Calculated properties

Crystal & Space group & System & Method & Remark & Result \\
\hline
Al1 Cd2 Li1 Se4 & #82 & point defect Vac$_\text{Al}^{0}$, supercell size: 40 atoms & PBEsol0 & - & net μ$_{spin}$ per cell 1 μB \\
Ga3Al4As7 & Imm2 & neutral Al vacancy (site 2 of 2), 28-atom cell & GGA-PBEsol & doubtful & net μ$_{spin}$ per cell 0.232 μB; maximum local spin moment 0.044 μB \\
ilmenite NiTiO$_{3}$ & #148 & point defect Mn$_\text{Ti}$, 25% Mn substitution & LAK & not the ground state; doubtful: the moment doesn't fit the electron count, so bands are partly filled on this k-mesh & net μ$_{spin}$ per cell 8.453 μB; maximum local spin moment 1.664 μB \\
K1 La1 O6 Ti2 & #44 & point defect P$_\text{O}$ (site 2 of 3), 1/24 substitution & GGA-PBEsol & - & net μ$_{spin}$ per cell 1 μB; maximum local spin moment 0.410 μB \\
Mo1 O3 & #1 & point defect Vac$_\text{Mo}^{0}$ (site 3 of 4), supercell size: 32 atoms & AM05 & - & net μ$_{spin}$ per cell 4 μB; maximum local spin moment 1.296 μB \\
Cd7 Se3 Te4 & #160 & point defect Bi$_\text{Te}$ (site 2 of 4), 1/12 substitution & r2SCAN+D3(BJ) & doubtful: the moment doesn't fit the electron count, so bands are partly filled on this k-mesh & net μ$_{spin}$ per cell 0.556 μB; maximum local spin moment 0.148 μB \\
orthorhombic CaGe$_{2}$O$_{5}$ & - & point defect In$_\text{Ge}$ (6-fold site), 1/8 substitution & r2SCAN-L & - & net μ$_{spin}$ per cell 1 μB; maximum local spin moment 0.188 μB \\
Ag1 In1 Se2 & #166 & point defect Mn$_\text{Ag}$, 25% Mn substitution & r2SCAN+rVV10 & doubtful: the moment doesn't fit the electron count, so bands are partly filled on this k-mesh & net μ$_{spin}$ per cell 4.97 μB; maximum local spin moment 4.558 μB \\
FeGa3 & P42/mnm & Br substituting for Ga (3-fold site), 1 in 24 & GGA-PBEsol & doubtful: the moment doesn't fit the electron count, so bands are partly filled on this k-mesh & net μ$_{spin}$ per cell 0.989 μB; maximum local spin moment 0.365 μB \\
O4 Ra2 Zr1 & #139 & point defect Vac$_\text{Ra}^{0}$, supercell size: 35 atoms & r2SCAN+D3(BJ) & - & net μ$_{spin}$ per cell 2 μB; maximum local spin moment 0.227 μB \\
Hg3 S4 Se2 Zn3 & #25 & point defect Sb$_\text{S}$ (site 1 of 4), 1/8 substitution & HSE & doubtful & net μ$_{spin}$ per cell 1 μB \\
Al1 La2 O6 Sc1 & #14 & point defect Ca$_\text{Sc}$, 1/4 substitution & r²SCAN & doubtful: the moment doesn't fit the electron count, so bands are partly filled on this k-mesh & net μ$_{spin}$ per cell 0.633 μB; maximum local spin moment 0.054 μB \\
NbVO5 & Pnma & Cd substituting for V, 1 in 4 & GGA-PBEsol & - & net μ$_{spin}$ per cell 3 μB; maximum local spin moment 0.941 μB \\
ilmenite LiNbO$_{3}$ & - & point defect Na$_\text{Nb}$, 1/8 substitution & r2SCAN+rVV10 & - & net μ$_{spin}$ per cell 4 μB; maximum local spin moment 0.823 μB \\
Sr3Al2MoO9 & P-3m1 & neutral Sr vacancy (site 2 of 2), 45-atom cell & TM & - & net μ$_{spin}$ per cell 2 μB; maximum local spin moment 0.274 μB \\
Co1 P1 S1 & #31 & point defect S$_\text{P}^{0}$, supercell size: 24 atoms & GGA-PBEsol & doubtful & net μ$_{spin}$ per cell 0.236 μB; maximum local spin moment 0.062 μB \\